DFT results

r²SCAN+rVV10 with independent particles and HSE06's gap, at long wavelengths gives AcAlF6 (R-3m) (gap: HSE06, wavelength: 150, thickness: 500) an index of refraction n(λ → ∞) at the independent-particle level of 1.53 and a long-wavelength birefringence in the independent-particle approximation of 0.019.

r²SCAN+U with independent particles and HSE06's gap, at long wavelengths predicts that V2O3 (P2_1/m) (gap: HSE06, wavelength: 589, thickness: 500) has an index of refraction n(λ → ∞) at the independent-particle level of 2.13 and a long-wavelength birefringence in the independent-particle approximation of 0.315.

r²SCAN with independent particles and HSE06's gap, at long wavelengths predicts that hexagonal Na3P (gap: HSE06, wavelength: 589, thickness: 500) has an index of refraction n(λ → ∞) at the independent-particle level of 2.54 and a long-wavelength birefringence in the independent-particle approximation of 0.074.

r²SCAN with independent particles and G0W0's gap, at long wavelengths gives MoSi2P4 (P6_3/mmc) (gap: G0W0, wavelength: 808, thickness: 500) an index of refraction n(λ → ∞) at the independent-particle level of 3.50 and a long-wavelength birefringence in the independent-particle approximation of 0.468.

r²SCAN+U with independent particles and HSE06's gap, at long wavelengths predicts that Cr3TiO6 (P1) (gap: HSE06, wavelength: 589, thickness: 500) has an index of refraction n(λ → ∞) at the independent-particle level of 2.37 and a long-wavelength birefringence in the independent-particle approximation of 0.114.

r²SCAN with independent particles and HSE06's gap, at long wavelengths predicts that Sr2PI2 (C2/m) (gap: HSE06, wavelength: 589, thickness: 500) has an index of refraction n(λ → ∞) at the independent-particle level of 2.20 and a long-wavelength birefringence in the independent-particle approximation of 0.132.

r²SCAN with independent particles and HSE06's gap, at long wavelengths gives Cs2NaMoF6 (Fm-3m) (gap: HSE06, wavelength: 589, thickness: 500) an index of refraction n(λ → ∞) at the independent-particle level of 1.55 and a long-wavelength birefringence in the independent-particle approximation of 0.000.

r²SCAN with independent particles and HSE06's gap, at long wavelengths predicts that K2PbNi2(CN)4 (Fmm2) (gap: HSE06, wavelength: 589, thickness: 500) has an index of refraction n(λ → ∞) at the independent-particle level of 3.88 and a long-wavelength birefringence in the independent-particle approximation of 2.929.

r²SCAN+rVV10 with independent particles and HSE06's gap, at long wavelengths predicts that Rb2AgInCl6 double perovskite (Fm-3m) (gap: HSE06, wavelength: 589, thickness: 500) has an index of refraction n(λ → ∞) at the independent-particle level of 1.81 and a long-wavelength birefringence in the independent-particle approximation of 0.000.

r²SCAN+rVV10 with independent particles and HSE06's gap, at long wavelengths gives Na2MgIn2S5 (R3m) (gap: HSE06, wavelength: 589, thickness: 500) an index of refraction n(λ → ∞) at the independent-particle level of 2.33 and a long-wavelength birefringence in the independent-particle approximation of 0.047.

r²SCAN+rVV10 with independent particles and HSE06's gap, at long wavelengths gives GaSiBr3 (P21/m) (gap: HSE06, wavelength: 589, thickness: 500) an index of refraction n(λ → ∞) at the independent-particle level of 2.11 and a long-wavelength birefringence in the independent-particle approximation of 0.040.

r²SCAN with independent particles and HSE06's gap, at long wavelengths gives CuNbO3 (C2/m) (gap: HSE06, wavelength: 589, thickness: 500) an index of refraction n(λ → ∞) at the independent-particle level of 2.33 and a long-wavelength birefringence in the independent-particle approximation of 0.218.

r²SCAN+U with independent particles and HSE06's gap, at long wavelengths gives KMnVO4 (P321) (gap: HSE06, wavelength: 589, thickness: 500) an index of refraction n(λ → ∞) at the independent-particle level of 1.87 and a long-wavelength birefringence in the independent-particle approximation of 0.022.

r²SCAN+rVV10 with independent particles and HSE06's gap, at long wavelengths predicts that Rb2CuP (Cmcm) (gap: HSE06, wavelength: 589, thickness: 500) has an index of refraction n(λ → ∞) at the independent-particle level of 2.40 and a long-wavelength birefringence in the independent-particle approximation of 0.324.

r²SCAN with independent particles and HSE06's gap, at long wavelengths gives Ca2MgP2 (Pnma) (gap: HSE06, wavelength: 589, thickness: 500) an index of refraction n(λ → ∞) at the independent-particle level of 2.66 and a long-wavelength birefringence in the independent-particle approximation of 0.030.

r²SCAN+rVV10 with independent particles and HSE06's gap, at long wavelengths predicts that MgIn2Te4 (I-4) (gap: HSE06, wavelength: 589, thickness: 500) has an index of refraction n(λ → ∞) at the independent-particle level of 2.76 and a long-wavelength birefringence in the independent-particle approximation of 0.021.